DFT results

Within DLPNO-CCSD(T)/CBS//B3LYP-D4 plus ωB97M-V/SMD solvation, the aqueous reaction with reactants H₂O and Si(OH)₂(OSiH₃)₂ and products SiH₃(OH) and Si(OH)₃(OSiH₃) (solutes in molecular (undissociated) form, 1 M in pure water, implicit solvation only) (remark: checked against only a few measurements) is found to have a Gibbs energy of reaction at 25 °C of 8.4 kJ/mol.

Within r²SCAN+rVV10, the reaction Mo(NtBu)2(NMe2)2 → Mo(NtBu)2(NMe2)* + NMe2* (Mo(NtBu)2(NMe2)2 = bis(tert-butylimido)bis(dimethylamido)molybdenum) at a full inhibitor layer of acetylacetone (enol) (bound by Hacac → C5H7O2* + ½ H2; 2.7 per nm²), less one molecule per cell, on clean W(110) surface (cell footprint 1.48 nm²) (remark: not checked against measurements; a product has no bond to the surface, and might desorb) is found to have a reaction energy (from the separated reactants to the adsorbed products) of -0.53 eV.

NiAs-type IrSn (r2SCAN-optimized geometry) was studied in GGA-PBEsol, where its ballistic conductance per area (across the (0001) plane) equals 0.615 ×10¹⁵ S/m², its ballistic conductance per area (across the (10-10) plane) equals 0.734 ×10¹⁵ S/m², its ballistic conductance per area (across the (11-20) plane) equals 0.721 ×10¹⁵ S/m² and its ballistic conductance per area (across the (10-11) plane) equals 0.691 ×10¹⁵ S/m².

An O atom (bonded to 2 In and 2 Ga; 2.95 Å from the defect) at an O vacancy (charge +2; the missing O was bonded to 2 In, 1 Ga and 1 Zn; nearest metals Ga at 2.2 Å, Zn at 2.4 Å, In at 2.4 Å, In at 3.0 Å and Zn at 3.4 Å) in InGaZnO₄ with an amorphous structure was studied in LAK on r²SCAN geometries (remark: such values missed their lab check; a learned potential made the glass; the sign means little, as η is near 1), where its quadrupole coupling C_Q of ¹⁷O equals -3.54 MHz.

gaseous OBr2 (name: oxygen dibromide) was studied in ωB97M-V//ωB97X-D3(BJ), where its Br 4p share of the orbital emptied by vertical ionization equals 60 %, its O 2p share of the orbital emptied by vertical ionization equals 40 % and its root-mean-square radius of the orbital emptied by vertical ionization equals 1.8 Å.

Within HSE06-D3//r²SCAN+rVV10, CHF₃ on Si₀.₅Ge₀.₅(100)-(2×1):Cl, one Cl on every dimer atom (adsorbed as the whole molecule, 0.82 per square nanometre) (remark: not checked against measurements; one random arrangement of the alloy) is found to have an adsorption energy (negative if bound) of -0.15 eV.

Al at the coincidence heterointerface of Cu(111) on Si-terminated 3C-SiC(111) (1 solute per 0.72 nm², 13:9 surface unit cell match, twist angle 13.9°, SiC strain -1.4% and -1.4%) was studied in GGA-PBEsol (remark: not checked against measurements; an idealized interface, with no sites tried inside the SiC), where its segregation energy from a substitutional site in bulk Cu (negative if bound) (most stable site) equals 0.04 eV.

Al in an interstitial position (Alᵢ) in 1T-hafnium disulfide (P3̄m1, #164) was studied in HSE06 + a hydrogenic model with r²SCAN's band mass (remark: a lower state may be missing; this method missed its lab check), where its transition level above valence band (+3/+2) equals 1.61 eV, its transition level below conduction band (+3/+2) equals 0.22 eV, its transition level above valence band (+2/+1) equals 1.74 eV, its transition level below conduction band (+2/+1) equals 0.10 eV, its transition level above valence band (+1/0) equals 1.81 eV and its transition level below conduction band (+1/0) equals 0.02 eV.

Within HSE06 on r²SCAN+rVV10 geometries, the (010) 180° DW in polar Pca21-phase ZrO₂ (under +2% biaxial strain in the plane perpendicular to the polar axis, tetragonal pattern retained, polar layers displaced by ½ unit cell) (remark: not checked against measurements) is found to have a wall energy of 174 mJ/m² and a barrier for the whole wall to move one step (with oxygen staying in its cation tetrahedron) of 5.0 mJ/m².

A Ga atom (bonded to 4 O at 1.80 to 1.86 Å) in amorphous mixed oxide of indium, gallium and zinc in the atomic proportions 2:1:2 (undefected host, quenched structure no. 1) was studied in HSE06 on r²SCAN geometries (remark: such values missed their lab check; a learned potential made the glass), where its quadrupole coupling C_Q of ⁷¹Ga equals 18.2 MHz.

Within transition-state theory on ωB97M-V//r²SCAN+rVV10, H2 adsorbed on a full inhibitor layer of (diethylamino)trimethylsilane (bound by SiMe3(NEt2) + H* → SiC3H9* + C4H11N; 2.8 per nm²) on amorphous SiO2 with 4.1 OH per nm² (1.45 nm² cell, gas at 10 Pa) (remark: r2SCAN+rVV10 missed its lab check on layers' densities and losses; one patch of a glass that a learned potential made; the slab has a lower form) is found to have a log10 of the equilibrium fractional coverage by the intact molecule, ignoring reactions (250 °C) of -6.4.

An O atom (bonded to 4 In; 3.48 Å from the defect) at an O vacancy (charge 0; the missing O was bonded to 4 In; nearest metals In at 1.8 Å, In at 2.0 Å, In at 2.8 Å, In at 2.8 Å and In at 3.7 Å) in amorphous In-Zn oxide (In:Zn = 5:1) was studied in LAK on r²SCAN geometries (remark: such values missed their lab check; a learned potential made the glass; the structure isn't a minimum in HSE06; it may ionize in a larger cell; includes a lasting rearrangement of the glass), where its quadrupole coupling C_Q of ¹⁷O equals 2.66 MHz.

Within rev-vdW-DF2 on r²SCAN+rVV10 geometries, one HF molecule in amorphous organosilicate dielectric (SiCOH) averaging 0.33 methyl groups per silicon atom (simulated as Si₃₀C₁₀O₅₅H₃₀) (lowest-energy site in one cell, centered 2.45 Å from the nearest atom of the pristine glass, shortest contact H–O 1.64 Å) (remark: not checked against measurements; the glass is a bond-switching model) is found to have a solution energy (from the free gas, negative if bound) of -0.43 eV.

Within B2GP-PLYP-D3(BJ)//ωB97X-D3(BJ), gaseous Mo(EtCp)⁻ (septet, anion of: (ethylcyclopentadienyl)molybdenum) (remark: the quintet is spin-contaminated, so the true gap may differ much) is found to have an electronic energy of the quintet relative to the septet of 0.54 eV.

The reaction Si-O + HF → Si-F + H-O of one molecule with one Si-O bond in amorphous-phase Zn₂SiO₄ (at one 1.6 Å bond picked for a low transition state, with the attacked Si bonded to 4 O, and the leaving O to 1 Si and 1 Zn at an angle of 109° to the bond, before the molecule comes) was studied in r²SCAN+rVV10 (remark: a learned potential made the glass), where its Bader charge of the attacked Si equals 3.22 e and its Bader charge of the leaving O equals -1.50 e.

Within rev-vdW-DF2//r²SCAN+rVV10, MoOCl₄ adsorbed on the clean, buckled-dimer Si(100)-p(2×2) surface (adsorbed as the whole molecule, 0.85 per square nanometre) (remark: the same calculation in r2SCAN+rVV10 missed its lab check; partly dissociated, with a bond stretched by over 18%; at best metastable, as a reacted form is lower in r2SCAN+rVV10) is found to have an adsorption energy (negative if bound) of -3.39 eV.

HF₂⁻-mediated Ge–O bond scission in the GeO₂ model cluster GeF₃-OGe(OH)₃ in water (associative pathway, 3 additional explicit waters, etchant concentration 1 mol/L) was studied in r²SCAN-D4/SMD//B3LYP-D4 (remark: this method missed its lab check; the change with temperature is unreliable), where its log10 of the Eyring rate per bond in s⁻¹ (80 °C, 1 mol/L of etchant) equals 5.6.

Within PBE0-D3(BJ)/SMD//B3LYP-D4, the aqueous cleavage of the Ga-P bond of Ga(OH)2(H2O)-PH2 (a cluster model of GaP) by OH⁻ (2 further explicit waters, etchant at 1 mol/L, hydrolysis) (remark: this method missed its lab check; the metal has fewer neighbors than in many solids, so may react far more easily than its film; the metal may hold too few waters; ωB97M-V's barriers on metals are below measured ones) is found to have a Gibbs energy barrier at 25 °C (largest rise from the reactants or any minimum reached first) of 96.1 kJ/mol and a log10 of the Eyring rate per bond in s⁻¹ (25 °C, 1 mol/L of etchant) of -4.0.

Within transition-state theory on optB88-vdW//r²SCAN+rVV10, MoO2Cl2 adsorbed on a full inhibitor layer of ethanol (bound by EtOH + OH* → C2H5O* + H2O; 4.1 per nm²), less one molecule per cell, on amorphous TiO₂ surface bearing 4.1 OH groups per nm² (cell footprint 1.46 nm²) (remark: not checked against measurements; one patch of a glass that a learned potential made; with estimated vibrations) is found to have a Arrhenius activation energy of molecular desorption (400 °C) of 1.39 eV, a log10 of the rate constant of molecular desorption in s⁻¹ (250 °C) of 4.5, a log10 of the rate constant of molecular desorption in s⁻¹ (400 °C) of 7.5 and a log10 of the rate constant of molecular desorption in s⁻¹ (550 °C) of 9.4.

Within r²SCAN, Al on the C site (AlC) in 4H-silicon carbide (P6₃mc, #186) (most favourable atomic arrangement for each defect charge) (remark: the same atoms are lower as another defect; its two charges lie on unlike sites or axes; not checked against measurements) is found to have a transition level above valence band (0/-1) of 1.53 eV, a pressure coefficient of the transition level's height above the valence band (0/-1) of 9 meV/GPa and a pressure coefficient of the transition level's depth below the conduction band (0/-1) of -7 meV/GPa. In experiments on SiC (4H, P63mc), the defect level above the valence band is 190 meV (for Al, acceptor, shallower of two levels, thermal admittance spectroscopy).

Mo on C's site in C (Fd-3m) (net spin 0 μB at charge +2 and 1 μB at charge +1) was studied in r²SCAN (remark: a lower electronic state was found; one charge would lose its carrier to a band; such values missed their lab check), where its relaxation energy (charge +2, from the geometry of charge +1) equals 0.97 eV, its Huang Rhys factor (charge +2, from the geometry of charge +1) equals 24, its effective phonon energy (charge +2, along the +2/+1 configuration coordinate) equals 41 meV, its relaxation energy (charge +1, from the geometry of charge +2) equals 0.65 eV, its Huang Rhys factor (charge +1, from the geometry of charge +2) equals 24 and its effective phonon energy (charge +1, along the +2/+1 configuration coordinate) equals 28 meV.

Within r²SCAN, monoclinic P21/c HfO₂ doped with 12.5% Te on the cation sites (stress-free, Hf₂₈Te₄O₆₄ SQS supercell, one configuration) (remark: not checked against measurements) is found to have a mean optical permittivity of 4.79.

Within LDA, m-HfO₂ (P21/c) (epitaxially strained to the (101) plane of the polar phase at -1% biaxial strain, in its own lowest-energy orientation) (remark: not checked against measurements; the monoclinic phase is strongly distorted) is found to have an energy relative to the polar Pca21 film of 73.3 meV per formula unit.

the O-transfer step from adsorbed CCHCHCHCO to the Ni(111) surface, CCHCHCHCO* → CCHCHCHC* + O* was studied in harmonic transition-state theory on optB88-vdW//rev-vdW-DF2 (remark: the same calculation in rev-vdW-DF2 missed its lab check on barriers), where its log10 of the forward rate constant in s⁻¹ (200 °C) equals 5.5, its log10 of the forward rate constant in s⁻¹ (300 °C) equals 6.9, its log10 of the forward rate constant in s⁻¹ (400 °C) equals 7.9 and its log10 of the backward rate constant in s⁻¹ (300 °C, per site at unit coverages) equals 0.3.

orthorhombic Pca2_1 Hf₀.₅Zr₀.₅O₂ with Al and Sc on 3.12% and 3.12% of the cation sites and compensating V_O on 1.56% of the O sites (stress-free, Hf₁₅Zr₁₅AlScO₆₃ SQS supercell, one configuration) was studied in GGA-PBEsol (remark: not checked against measurements), where its mean optical permittivity equals 5.22.

RuH₂(PF₃)₂_ads → RuH(PF₃)₂_ads + H_ads on aluminum-terminated RuAl(100) was studied in optB88-vdW//rev-vdW-DF2 (remark: the same calculation in rev-vdW-DF2 missed its lab check), where its activation barrier from the adsorbed reactant equals 1.36 eV.

Within a collision-limit estimate on CCSD(T)//PBE0-D3(BJ), the gas-phase reaction Se(vinyl)2 → Se(vinyl) + vinyl (remark: not checked against measurements) is found to have a log10 of an upper bound on the high-pressure rate constant in s⁻¹ (200 °C) of -14.2, a log10 of an upper bound on the high-pressure rate constant in s⁻¹ (300 °C) of -8.5 and a log10 of an upper bound on the high-pressure rate constant in s⁻¹ (400 °C) of -4.4.

cubic scandia was studied in RPBE//rev-vdW-DF2 (remark: not checked against measurements), where its harmonic free energy of formation at 200 °C (from solid Sc and O2 gas at 1 bar) equals -3.060 eV/atom, its harmonic free energy of formation at 300 °C (from solid Sc and O2 gas at 1 bar) equals -3.001 eV/atom and its harmonic free energy of formation at 400 °C (from solid Sc and O2 gas at 1 bar) equals -2.942 eV/atom.

CH₂NH* → CH₂* + NH* on Si-terminated PtSi(011) (b < a < c) was studied in optB88-vdW//rev-vdW-DF2 (remark: the same calculation in rev-vdW-DF2 missed its lab check), where its activation barrier from the adsorbed reactant equals 1.69 eV and its energy of the transition state relative to the gas-phase reactant equals -0.30 eV.

an isolated Ag⁰–Pb⁰ atom pair (lowest-lying state found, measured from the free-atom dissociation limit) was studied in scalar-relativistic PBE0 (remark: not checked against measurements; lacks spin-orbit coupling, which matters here), where its interaction energy (2 Å apart) equals 2.690 eV, its interaction energy (2.2 Å apart) equals -0.076 eV and its interaction energy (2.4 Å apart) equals -1.186 eV.

interstitial C at the asymmetric 53° GB in hexagonal close-packed Ru with boundary planes (12 -10 -2 3)/(-4 -6 10 13) (site ranked 2 of 123 by stability with a machine-learned interatomic potential (1 = most stable), 0.77 solute atoms/nm²) was studied in LAK + Landauer transport (remark: the same calculation in r2SCAN missed its lab check on pure metals' clean boundaries), where its specific resistance added to the clean boundary's equals -0.010 fΩ m², its specific resistance equals 0.785 fΩ m², its mean electron reflection probability (incident from the (12 -10 -2 3) grain) equals 51.9 %, its mean electron reflection probability (incident from the (-4 -6 10 13) grain) equals 59.1 % and its Landauer conductance per area equals 0.7067 ×10¹⁵ S/m².

the CoH(tmeda)Cl + AlH₂Cl product channel of the gas-phase Co(tmeda)Cl₂ + AlH₃ reaction (tmeda: tetramethylethylenediamine) was studied in r²SCAN-D4//ωB97X-D3(BJ) (remark: not checked against measurements), where its reaction enthalpy at 298 K equals 12.7 kJ/mol.